First-principles data

With ωB97M-V/SMD//B3LYP-D4, we obtain for the intermediate in the aqueous cleavage of the Si-O bond of Si(OSi(OH)3)2F-OSi(OH)3 (a cluster model of SiO2) by HF with H3O⁺ (3 further explicit waters, etchant at 1 mol/L, its parts already together, associative path; at this point: adduct) a Wiberg bond order between the central Si and the leaving O of 0.66, a net atomic charge of the silicon centre from intrinsic atomic orbitals of 1.98 e and an IAO charge on the leaving O of -1.02 e.

Calculations on low-density a-InGaZnO4 (5.24 g/cm³) with interstitial O (at a site where it rests at charge 0 as a peroxide ion, with O bonded to Ga at 1.93 Å, In at 2.14 Å, and O bonded to In at 2.24 Å, Zn at 2.31 Å, In at 2.31 Å) with HSE06 (relaxed in HSE06) (remark: a learned potential made the glass; not checked against measurements, and a related check on crystals missed; the RPA puts such levels lower in energy; one site in one model) yield a trap depth E_c − E_t (0/2-) of 0.80 eV.

Calculations on the gas-phase dissociative electron attachment e⁻ + AlF2Cl → AlF2 + Cl⁻ with r2SCAN-D4//ωB97X-D3(BJ) (remark: not checked against measurements) yield a thermochemical onset at 0 K of 1.33 eV.

With r2SCAN+rVV10, we obtain for the reaction Al(C2H5)3* → Al vacancy + Al(C2H5)3(g) at a top Al atom (originally bonded to 5 F) on α-AlF3(01-12) at the pentacoordinated surface site (1.92 nm² cell) (remark: not checked against measurements; a state may be metastable) an energy cost of releasing the etch product from the surface into the gas phase of 2.57 eV.

With optB88-vdW//rev-vdW-DF2, we obtain for the reaction SiH2I* → SiHI* + H* on Si-terminated C49-TiSi2(021) (axes a < c < b) (remark: the same calculation in rev-vdW-DF2 missed its lab check) an activation barrier relative to the adsorbed reactant of 0.43 eV.

Calculations on the C–Ge pair (neutral atoms, isolated) (lowest electronic state found, head-on collision, by centre-of-mass energy) with scalar-relativistic r2SCAN (remark: not checked against measurements) yield a turning-point distance for a collision energy of 1000 eV of 0.3654 angstrom and a turning-point distance for a collision energy of 3000 eV of 0.2229 angstrom.

Calculations on the etch step (*O)3Si(NH2) + HF(g) → (*O)3SiF + NH3(g) (HF replacing NH2) on SiO2(101) surface in the α-cristobalite phase with a silanol number of 4.9 OH/nm² (single silanols) (1.63 nm² cell) with transition-state theory on HSE06-D3(BJ)//r2SCAN+rVV10 (remark: r2SCAN+rVV10 missed its lab check on barriers) yield a log10 reaction rate (s⁻¹ per free site, from gas, 1 Torr, 250 °C) of -1.2, a log10 reaction rate (s⁻¹ per free site, from gas, 1 Torr, 600 °C) of 0.2, a log10 of the rate constant in s⁻¹ for reaction from the adsorbed state at 25 °C of -6.3, a log10 of the rate constant in s⁻¹ for reaction from the adsorbed state at 250 °C of 1.9 and a log10 of the rate constant in s⁻¹ for reaction from the adsorbed state at 600 °C of 6.3.

Calculations on interstitial B (B_i) in m-HfO2 (charge 0, spin 1/2, about C1 symmetry, nucleus: Hf with 7 O at 2.04 to 2.23 Å, 2.97 Å from the atom with the most spin) with HSE (remark: this charge is never the stable one) yield an integrated spin magnetization in the atom's Voronoi volume of 0.017 electrons, a spin-up minus spin-down s occupation in the atom's PAW sphere of 0.001 electrons, a site-projected net spin of p character (PAW sphere) of 0.001 electrons and a N_d↑ − N_d↓ in the atom's PAW sphere of 0.016 electrons.